First-principles data

Formula  Symmetry  Method  Optical absorption edge at 1 μm⁻¹ (direct transitions only) [eV]  Calculated onset energy in excess of the band gap Eg [eV]  Optical absorption edge at 10 μm⁻¹ (direct transitions only) [eV]  Direct-transition absorption coefficient α(589 nm) [per μm]  Photovoltaic efficiency limit of a 0.5 μm film from direct optical transitions [%]
GdFe3(BO3)4  No. 152  r2SCAN+U shifted to the HSE06 gap  3.86  0.10  4.15  0.00  0.2
Ag2TeF6  No. 136  r2SCAN shifted to the HSE06 gap  4.44  0.41  4.49  0.00  0.0
PbTcCl6  C2/m  r2SCAN+rVV10 shifted to the HSE06 gap  2.89  0.07  2.95  0.00  5.7
Li2CuF4  No. 91  r2SCAN shifted to the HSE06 gap  5.05  0.02  6.12  0.00  0.0
C18H14MnN8O4  No. 2  r2SCAN+rVV10 shifted to the HSE06 gap  3.99  0.35  4.55  0.00  0.1
La8O8Te3Se  No. 123  r2SCAN shifted to the HSE06 gap  2.96  0.22  3.13  0.00  4.8
NH4Sn(SO4)F  No. 14  r2SCAN+rVV10 shifted to the HSE06 gap  5.47  0.18  5.55  0.00  0.0
SrO  No. 194  r2SCAN shifted to the HSE06 gap  4.20  0.20  5.30  0.00  0.0
CdHfGeO5  No. 15  r2SCAN shifted to the HSE06 gap  4.33  0.13  5.56  0.00  0.0
C10H9F3N2O  No. 4  r2SCAN+rVV10 shifted to the HSE06 gap  3.87  0.01  3.88  0.00  0.1
Cd2Sn3O8  No. 12  r2SCAN shifted to the HSE06 gap  3.49  0.58  4.28  0.00  1.4
Cs3LiF4  No. 12  r2SCAN shifted to the HSE06 gap  8.01  0.23  8.65  0.00  0.0